DFT results

amorphous In-Ga-Zn-O (In:Ga:Zn = 1:3:6), Ga atom (neighbours O at 1.85, 1.86, 1.88 and 1.89 Å; nearest metal Ga at 2.95 Å; 5.09 Å from the defect) at an O vacancy holding one H (charge 0; as H on metal; the missing O was bonded to 1 Ga and 3 Zn; nearest metals Zn at 1.5 Å, Ga at 2.1 Å, Zn at 2.6 Å, Zn at 3.1 Å and Ga at 3.2 Å) / HSE06 on r²SCAN geometries (remark: not checked against measurements; a learned potential made the glass; this method's Ga and In couplings were 30 to 70% too small in two measured radicals; the isotropic part lacks core polarization; this form is never the stable one in HSE06) / isotropic component of the ⁶⁹Ga hyperfine coupling tensor: 19.8 MHz / smallest-magnitude principal component of the ⁶⁹Ga HFC tensor: 18.8 MHz / intermediate-magnitude principal value of the ⁶⁹Ga hyperfine tensor: 19.3 MHz / ⁶⁹Ga hyperfine tensor eigenvalue of greatest magnitude: 21.3 MHz
amorphous Ga2O3, Ga atom (neighbours O at 1.82, 1.87, 1.87 and 1.89 Å; nearest metal Ga at 2.82 Å; 2.04 Å from the defect) at an O vacancy (charge +1; the missing O was bonded to 3 Ga; nearest metals Ga at 1.9 Å, Ga at 2.0 Å, Ga at 2.2 Å, Ga at 3.1 Å and Ga at 3.3 Å) / LAK on r²SCAN geometries (remark: not checked against measurements; a learned potential made the glass; the isotropic part lacks core polarization; this form is never the stable one in HSE06) / isotropic component of the ⁶⁹Ga hyperfine coupling tensor: 123 MHz / smallest-magnitude principal component of the ⁶⁹Ga HFC tensor: 114 MHz / intermediate-magnitude principal value of the ⁶⁹Ga hyperfine tensor: 115 MHz / ⁶⁹Ga hyperfine tensor eigenvalue of greatest magnitude: 141 MHz
amorphous oxide of Ga and Zn in the atomic ratio 1:2, Ga atom (neighbours O at 1.81, 1.86, 1.88 and 1.91 Å; nearest metal Zn at 2.84 Å; 4.48 Å from the defect) at an O vacancy (charge +1; the missing O was bonded to 2 Ga and 1 Zn; nearest metals Ga at 1.7 Å, Zn at 1.9 Å, Zn at 2.5 Å, Ga at 3.2 Å and Zn at 3.6 Å) / HSE06 on r²SCAN geometries (remark: not checked against measurements; a learned potential made the glass; this method's Ga and In couplings were 30 to 70% too small in two measured radicals; the isotropic part lacks core polarization; this form is never the stable one in HSE06) / isotropic component of the ⁶⁹Ga hyperfine coupling tensor: 35.8 MHz / smallest-magnitude principal component of the ⁶⁹Ga HFC tensor: 34.0 MHz / intermediate-magnitude principal value of the ⁶⁹Ga hyperfine tensor: 34.4 MHz / ⁶⁹Ga hyperfine tensor eigenvalue of greatest magnitude: 38.9 MHz
amorphous In-Ga-Zn-O (In:Ga:Zn = 2:3:1), metal with the most spin at an O vacancy (charge +1) / LAK on r²SCAN geometries (remark: not checked against measurements; a learned potential made the glass; the isotropic part lacks core polarization; such forms are almost never the stable ones; some sites may ionize in a larger cell) / isotropic ⁶⁹Ga hyperfine coupling (highest of 16 sites where that is Ga): 2835 MHz / scatter (1σ) of the isotropic ⁶⁹Ga hyperfine coupling (over 16 sites where that is Ga): 672 MHz
amorphous In-Ga-Zn-O (In:Ga:Zn = 1:3:2), Ga atom (neighbours O at 1.79, 1.80 and 1.89 Å; nearest metal Ga at 2.91 Å; 1.62 Å from the defect) at an O vacancy (charge +1; the missing O was bonded to 2 Ga and 1 Zn; nearest metals Ga at 1.6 Å, Ga at 1.9 Å, Zn at 2.1 Å, Zn at 3.8 Å and Ga at 3.8 Å) / HSE06 on r²SCAN geometries (remark: not checked against measurements; a learned potential made the glass; this method's Ga and In couplings were 30 to 70% too small in two measured radicals; the isotropic part lacks core polarization; this form is never the stable one in HSE06) / isotropic component of the ⁶⁹Ga hyperfine coupling tensor: 613 MHz / smallest-magnitude principal component of the ⁶⁹Ga HFC tensor: 565 MHz / intermediate-magnitude principal value of the ⁶⁹Ga hyperfine tensor: 569 MHz / ⁶⁹Ga hyperfine tensor eigenvalue of greatest magnitude: 704 MHz
non-crystalline InGaZnO4, Ga atom (neighbours O at 1.82, 1.83 and 1.83 Å; H at 1.66 Å; nearest metal Ga at 2.84 Å; 1.66 Å from the defect) at an O vacancy holding one H (charge 0; as H on metal; the missing O was bonded to 1 Ga and 2 Zn; nearest metals Zn at 1.9 Å, Ga at 1.9 Å, Zn at 2.2 Å, Ga at 2.8 Å and Zn at 2.9 Å) / HSE06 on r²SCAN geometries (remark: not checked against measurements; a learned potential made the glass; the structure isn't a minimum in HSE06; this method's Ga and In couplings were 30 to 70% too small in two measured radicals; the isotropic part lacks core polarization; this form is never the stable one in HSE06) / isotropic component of the ⁶⁹Ga hyperfine coupling tensor: 195 MHz / smallest-magnitude principal component of the ⁶⁹Ga HFC tensor: 183 MHz / intermediate-magnitude principal value of the ⁶⁹Ga hyperfine tensor: 183 MHz / ⁶⁹Ga hyperfine tensor eigenvalue of greatest magnitude: 220 MHz
amorphous Ga-Zn oxide (Ga:Zn = 5:1), Ga atom (neighbours O at 1.85, 1.91 and 1.92 Å; nearest metal Zn at 2.86 Å; 1.63 Å from the defect) with the most spin in its sphere at an O vacancy (charge +1; the missing O was bonded to 3 Ga; nearest metals Ga at 1.6 Å, Ga at 2.7 Å, Ga at 2.8 Å, Ga at 3.1 Å and Ga at 3.4 Å) / LAK on r²SCAN geometries (remark: not checked against measurements; a learned potential made the glass; the isotropic part lacks core polarization; this form is never the stable one in HSE06) / isotropic component of the ⁶⁹Ga hyperfine coupling tensor: 4076 MHz / smallest-magnitude principal component of the ⁶⁹Ga HFC tensor: 3989 MHz / intermediate-magnitude principal value of the ⁶⁹Ga hyperfine tensor: 3990 MHz / ⁶⁹Ga hyperfine tensor eigenvalue of greatest magnitude: 4249 MHz
amorphous In-Ga oxide (In:Ga = 1:5), Ga atom (neighbours O at 1.87, 1.87 and 1.89 Å; nearest metal Ga at 3.19 Å; 1.9 Å from the defect) with the most spin in its sphere at an O vacancy (charge +1; the missing O was bonded to 1 In and 3 Ga; nearest metals Ga at 1.9 Å, Ga at 2.2 Å, Ga at 2.3 Å, In at 2.5 Å and Ga at 3.4 Å) / LAK on r²SCAN geometries (remark: not checked against measurements; a learned potential made the glass; the isotropic part lacks core polarization; this form is never the stable one in HSE06) / isotropic component of the ⁶⁹Ga hyperfine coupling tensor: 2244 MHz / smallest-magnitude principal component of the ⁶⁹Ga HFC tensor: 2182 MHz / intermediate-magnitude principal value of the ⁶⁹Ga hyperfine tensor: 2184 MHz / ⁶⁹Ga hyperfine tensor eigenvalue of greatest magnitude: 2365 MHz
amorphous Ga-Zn oxide (Ga:Zn = 1:5), Ga atom (neighbours O at 1.80, 1.83 and 1.84 Å; nearest metal Zn at 2.88 Å; 1.89 Å from the defect) at an O vacancy (charge +1; the missing O was bonded to 2 Ga and 1 Zn; nearest metals Ga at 1.6 Å, Ga at 1.9 Å, Zn at 2.2 Å, Zn at 3.0 Å and Zn at 3.4 Å) / DFT-r2SCAN (remark: not checked against measurements; a learned potential made the glass; the structure isn't a minimum in HSE06; this method's Ga and In couplings were 30 to 70% too small in two measured radicals; the isotropic part lacks core polarization; this form is never the stable one in HSE06) / isotropic component of the ⁶⁹Ga hyperfine coupling tensor: 257 MHz / smallest-magnitude principal component of the ⁶⁹Ga HFC tensor: 224 MHz / intermediate-magnitude principal value of the ⁶⁹Ga hyperfine tensor: 229 MHz / ⁶⁹Ga hyperfine tensor eigenvalue of greatest magnitude: 318 MHz
amorphous oxide of Ga and Zn in the atomic ratio 2:1, Ga atom (neighbours O at 1.84, 1.86, 1.96 and 1.99 Å; nearest metal Zn at 2.58 Å; 1.98 Å from the defect) at an O vacancy (charge +1; the missing O was bonded to 1 Ga and 2 Zn; nearest metals Zn at 1.5 Å, Ga at 2.0 Å, Zn at 2.8 Å, Ga at 3.0 Å and Zn at 3.1 Å) / HSE06 on r²SCAN geometries (remark: not checked against measurements; a learned potential made the glass; this method's Ga and In couplings were 30 to 70% too small in two measured radicals; the isotropic part lacks core polarization; this form is never the stable one in HSE06) / isotropic component of the ⁶⁹Ga hyperfine coupling tensor: 712 MHz / smallest-magnitude principal component of the ⁶⁹Ga HFC tensor: 660 MHz / intermediate-magnitude principal value of the ⁶⁹Ga hyperfine tensor: 661 MHz / ⁶⁹Ga hyperfine tensor eigenvalue of greatest magnitude: 815 MHz
amorphous In-Ga-Zn-O (In:Ga:Zn = 1:1:4), Ga atom (neighbours O at 1.82, 1.84 and 1.92 Å; nearest metal Zn at 2.62 Å; 2.21 Å from the defect) with the most spin in its sphere at an O vacancy holding one H (charge 0; as H on metal; the missing O was bonded to 2 Ga and 2 Zn; nearest metals Zn at 1.4 Å, Ga at 1.9 Å, Ga at 2.3 Å, Zn at 2.6 Å and Zn at 3.0 Å) / DFT-r2SCAN (remark: not checked against measurements; a learned potential made the glass; this method's Ga and In couplings were 30 to 70% too small in two measured radicals; the isotropic part lacks core polarization; this form is never the stable one in HSE06) / isotropic component of the ⁶⁹Ga hyperfine coupling tensor: 1194 MHz / smallest-magnitude principal component of the ⁶⁹Ga HFC tensor: 1133 MHz / intermediate-magnitude principal value of the ⁶⁹Ga hyperfine tensor: 1137 MHz / ⁶⁹Ga hyperfine tensor eigenvalue of greatest magnitude: 1311 MHz
amorphous In-Ga-Zn oxide (In:Ga:Zn = 1:2:1), Ga atom (neighbours O at 1.85, 1.85 and 1.86 Å; nearest metal Zn at 3.05 Å; 1.82 Å from the defect) with the most spin in its sphere at an O vacancy (charge +1; the missing O was bonded to 1 In, 2 Ga and 1 Zn; nearest metals Ga at 1.8 Å, Zn at 2.3 Å, Ga at 2.4 Å, In at 2.5 Å and Ga at 3.6 Å) / LAK on r²SCAN geometries (remark: not checked against measurements; a learned potential made the glass; the isotropic part lacks core polarization; this form is never the stable one in HSE06) / isotropic component of the ⁶⁹Ga hyperfine coupling tensor: 2143 MHz / smallest-magnitude principal component of the ⁶⁹Ga HFC tensor: 2069 MHz / intermediate-magnitude principal value of the ⁶⁹Ga hyperfine tensor: 2069 MHz / ⁶⁹Ga hyperfine tensor eigenvalue of greatest magnitude: 2293 MHz
amorphous In-Ga-Zn-O (In:Ga:Zn = 2:1:2), Ga atom (neighbours O at 1.85, 1.85, 1.86 and 1.92 Å; nearest metal Zn at 3.03 Å; 2.94 Å from the defect) at interstitial H (charge 0; as H on metal; nearest metals Zn at 1.7 Å, Zn at 2.8 Å, Ga at 2.9 Å, In at 3.2 Å and In at 3.3 Å) / HSE06 on r²SCAN geometries (remark: a learned potential made the glass; the structure isn't a minimum in HSE06; this method's Ga and In couplings were 30 to 70% too small in two measured radicals; the isotropic part lacks core polarization; this form is never the stable one in HSE06) / isotropic component of the ⁶⁹Ga hyperfine coupling tensor: -17.0 MHz / smallest-magnitude principal component of the ⁶⁹Ga HFC tensor: -16.3 MHz / intermediate-magnitude principal value of the ⁶⁹Ga hyperfine tensor: -17.1 MHz / ⁶⁹Ga hyperfine tensor eigenvalue of greatest magnitude: -17.5 MHz
amorphous In-Ga-Zn-O (In:Ga:Zn = 1:4:1), Ga atom (neighbours O at 1.83, 1.85, 1.87 and 1.94 Å; nearest metal Zn at 2.78 Å; 4.77 Å from the defect) at an O vacancy (charge +1; the missing O was bonded to 1 Ga and 2 Zn; nearest metals Zn at 1.6 Å, Ga at 2.0 Å, Zn at 2.2 Å, Ga at 3.2 Å and In at 3.6 Å) / LAK on r²SCAN geometries (remark: not checked against measurements; a learned potential made the glass; the isotropic part lacks core polarization; this form is never the stable one in HSE06) / isotropic component of the ⁶⁹Ga hyperfine coupling tensor: 44.4 MHz / smallest-magnitude principal component of the ⁶⁹Ga HFC tensor: 42.0 MHz / intermediate-magnitude principal value of the ⁶⁹Ga hyperfine tensor: 42.1 MHz / ⁶⁹Ga hyperfine tensor eigenvalue of greatest magnitude: 49.2 MHz
amorphous oxide of In and Ga in the atomic ratio 1:1, Ga atom (neighbours O at 1.82, 1.85, 1.86 and 1.87 Å; nearest metal Ga at 3.05 Å; 4.58 Å from the defect) at an O vacancy (charge +1; the missing O was bonded to 3 Ga; nearest metals Ga at 1.8 Å, Ga at 2.0 Å, Ga at 2.5 Å, In at 3.4 Å and Ga at 3.9 Å) / DFT-r2SCAN (remark: not checked against measurements; a learned potential made the glass; it may ionize in a larger cell; this method's Ga and In couplings were 30 to 70% too small in two measured radicals; the isotropic part lacks core polarization; this form is never the stable one in HSE06) / isotropic component of the ⁶⁹Ga hyperfine coupling tensor: 130 MHz / smallest-magnitude principal component of the ⁶⁹Ga HFC tensor: 127 MHz / intermediate-magnitude principal value of the ⁶⁹Ga hyperfine tensor: 127 MHz / ⁶⁹Ga hyperfine tensor eigenvalue of greatest magnitude: 137 MHz
amorphous oxide of In and Ga in the atomic ratio 1:2, Ga atom (neighbours O at 1.82, 1.83 and 1.84 Å; nearest metal Ga at 2.99 Å; 1.98 Å from the defect) with the most spin in its sphere at an O vacancy (charge +1; the missing O was bonded to 3 Ga; nearest metals Ga at 2.0 Å, Ga at 2.1 Å, Ga at 2.4 Å, Ga at 2.8 Å and Ga at 3.3 Å) / DFT-r2SCAN (remark: not checked against measurements; a learned potential made the glass; this method's Ga and In couplings were 30 to 70% too small in two measured radicals; the isotropic part lacks core polarization; this form is never the stable one in HSE06) / isotropic component of the ⁶⁹Ga hyperfine coupling tensor: 1519 MHz / smallest-magnitude principal component of the ⁶⁹Ga HFC tensor: 1461 MHz / intermediate-magnitude principal value of the ⁶⁹Ga hyperfine tensor: 1464 MHz / ⁶⁹Ga hyperfine tensor eigenvalue of greatest magnitude: 1633 MHz